Calculations on the initial uptake of (cyclopentadienyl)tris(dimethylamido)hafnium with no inhibitor on non-crystalline WO3 bearing 4.1 surface OH per nm² to mimic the native oxide of W metal in comparison with non-crystalline SiO2 bearing 4.1 surface OH per nm² (at 10 Pa precursor) with transition-state theory on r2SCAN+rVV10 (no better than guessing on published processes) (remark: this method missed its lab check on sticking probabilities; first steps on ideal surfaces, not a film's selectivity; one patch of a glass that a learned potential made; the slab has a lower form; this approach missed its lab check on selectivity; uptake on oxidised W may be too high) yield a log10(rate on oxidised W / rate on SiO2) at 150 °C of 0.0, a log10(rate on oxidised W / rate on SiO2) at 250 °C of 0.0 and a log10(rate on oxidised W / rate on SiO2) at 350 °C of 0.0.